DFT results

With transition-state theory on ωB97M-V//r2SCAN+rVV10, we obtain for (2,4-dimethylpentadienyl)(ethylcyclopentadienyl)ruthenium adsorbed on a full inhibitor layer of bis(dimethylamino)dimethylsilane (bound by SiMe2(NMe2)2 + H* → SiC4H12N* + C2H7N; 2.1 per nm²) on a-SiO₂ (4.1 OH/nm²) (in-plane cell area 1.45 nm², pressure of the gas 10 Pa) (remark: not checked against measurements; one patch of a glass that a learned potential made; the slab has a lower form; with estimated vibrations) a log10 θeq of the intact molecule at 250 °C, neglecting reactions of -6.9.